{"formula": "gaseous Si(OMe)3(dmae)", "case": "name: (2-dimethylaminoethoxy)trimethoxysilane", "xc": "binary-encounter-Bethe (BEB) theory on G0W0 levels//ωB97X-D3(BJ)", "remark": "not checked against measurements", "total electron-impact ionization cross section at 10 eV [Å²]": 0.235, "total electron-impact ionization cross section at 12 eV [Å²]": 1.02, "total electron-impact ionization cross section at 15 eV [Å²]": 3.72, "total electron-impact ionization cross section at 20 eV [Å²]": 10.6, "total electron-impact ionization cross section at 30 eV [Å²]": 21.2, "total electron-impact ionization cross section at 50 eV [Å²]": 30.5}
{"formula": "clean GaAs(001)-c(4×4)β, strained by −3.0% in its plane", "case": "neutral P atom on As's site, 1.20 nm² cell", "xc": "r2SCAN+rVV10", "mean length of the P atom's bonds to the host (in the top atomic layer) [Å]": 2.39, "mean length of the P atom's bonds to the host (in the second atomic layer (a fourfold site next to two anions)) [Å]": 2.38, "mean length of the P atom's bonds to the host (in the second atomic layer (a threefold site next to one anion)) [Å]": 2.34, "mean length of the P atom's bonds to the host (in the fourth atomic layer) [Å]": 2.33, "mean length of the P atom's bonds to the host (in the sixth atomic layer) [Å]": 2.35, "mean length of the P atom's bonds to the host (in the eighth atomic layer) [Å]": 2.35}
{"formula": "Ti diffusion along the Σ7 (21-30)[0001] symmetric tilt grain boundary in hcp Ru", "xc": "DFT-r2SCAN", "remark": "this method missed its lab check; may depend on the cell's width", "migration barrier of the Ti interstitial or interstitialcy (along [0001]) [eV]": 1.64, "migration barrier of the Ti interstitial or interstitialcy (along [4-510]) [eV]": 3.91}
{"formula": "aqueous species Hg(HSO₄)(H₂O)₅⁺", "case": "octahedral, singlet, ligand bound by 1 sulfuryl O, protonated at sulfuryl O; ligand, in any protonation state: sulfate", "xc": "ωB97M-V/SMD//B3LYP-D4 with no outer waters", "HOMO energy [eV]": -10.580, "LUMO energy (may be a diffuse state) [eV]": -0.405, "continuum solvation energy [kJ/mol]": -517.6, "dipole moment (about the center of mass) [D]": 23.38}